DFT results

According to RPBE on rev-vdW-DF2 geometries, one Na atom on free-standing monolayer 1H-TaS2 with one Ta vacancy (remark: the same calculation in r2SCAN+rVV10 missed its lab check) has an adsorption energy at the most stable site, relative to the isolated atom (positive = bound) of 2.95 eV, an energy at the penetration transition state, referenced to the free atom of -2.14 eV, an energy of the lowest-energy site referenced to the adatom on the pristine sheet of -0.26 eV and an energy at the through-sheet saddle point with respect to an adatom on the defect-free sheet of 0.56 eV.
At the transition-state theory on rev-vdW-DF2//r2SCAN+rVV10 (no better than guessing on published processes) level, the initial uptake of HfCl4 after the inhibitor acetic acid (100 Pa; a full layer wherever it stays) on pristine Cu(111) compared to a-Al2O3 with a surface OH density of 7.2 per nm² (gas-phase precursor at a pressure of 10 Pa) (remark: this method missed its lab check on sticking probabilities; first steps on ideal surfaces, not a film's selectivity; one patch of a glass that a learned potential made; the limits are for a further step that takes 1 s or no time; the slab has a lower form; this approach missed its lab check on selectivity; uptake on Al2O3 is rough; uptake on Cu(111) is rough) shows a lower bound on the base-10 logarithm of the uptake rate on Cu(111) relative to Al2O3 at 150 °C of -0.2, a lower bound on the base-10 logarithm of the uptake rate on Cu(111) relative to Al2O3 at 250 °C of 11.0, a lower bound on the base-10 logarithm of the uptake rate on Cu(111) relative to Al2O3 at 350 °C of 0.1, an orders of magnitude by which uptake on Cu(111) is faster than on Al2O3 at 150 °C, upper limit of 26.1, an orders of magnitude by which uptake on Cu(111) is faster than on Al2O3 at 250 °C, upper limit of 23.6 and an orders of magnitude by which uptake on Cu(111) is faster than on Al2O3 at 350 °C, upper limit of 23.8.
According to rev-vdW-DF2//r2SCAN+rVV10, the etch step *AlF + *F → AlF2(g) (the Al is an adatom, and takes F from the terrace) on Al(111) with 8.2 F/nm² on the terrace (A = 1.10 nm² per surface cell) (remark: not checked against measurements; the initial surface has a lower form) has an energy change to the adsorbed product in its lowest-energy binding mode found of -0.80 eV.
According to LAK on r2SCAN geometries, a Zn atom (bonded to 4 O; 2.66 Å from the defect) at an O vacancy holding one H (charge +1; as H on metal; the missing O was bonded to 3 In and 1 Zn; nearest metals In at 2.1 Å, In at 2.1 Å, In at 2.5 Å, Zn at 2.7 Å and Ga at 3.1 Å) in a-InGaZnO4 (cooling rate 3 K/ps) (remark: such values missed their lab check; a learned potential made the glass) has a ⁶⁷Zn NMR quadrupolar coupling parameter C_Q of 22.1 MHz.
According to DD-r2SCAN, Pt on Hf's site in HfZrO4 (Pc) (net spin 0 μB at charge 0 and 1 μB at charge -1) has a transition level ε(0/1-) measured from the VBM of 3.13 eV and a transition level ε(0/1-) measured down from the CBM of 3.20 eV.
According to RPBE//rev-vdW-DF2, CH3CNHCH(ads) → CH3CNHC(ads) + H(ads) on the Ru(10-15) surface (remark: not checked against measurements) has a surface reaction energy ΔE, each adsorbate in its own cell of -0.85 eV.
According to HSE06, Cd on Al's site in wurtzite AlN (P63mc) has a closest cadmium–nitrogen distance, charge state +1 of 2.06 Å, a Δr(Cd) from the lattice site, q = +1 of 0.09 Å, a closest cadmium–nitrogen distance, charge state 0 of 2.12 Å, a Δr(Cd) from the lattice site, q = 0 of 0.06 Å, a closest cadmium–nitrogen distance, charge state -1 of 2.15 Å and a Δr(Cd) from the lattice site, q = -1 of 0.02 Å.
At the r2SCAN+rVV10 level, the reaction MoCl5 → MoCl4* + Cl* at a full inhibitor layer of ethanol (bound by EtOH → C2H5O* + ½ H2; 6.7 per nm²), less one molecule per cell, on bare TiN(100) slab (slab cell with a surface area of 1.78 nm²) (remark: not checked against measurements; a product has no bond to the surface, and might desorb; its electronic state is in doubt) shows a reaction energy from the separated reactants to the adsorbed products of -2.26 eV.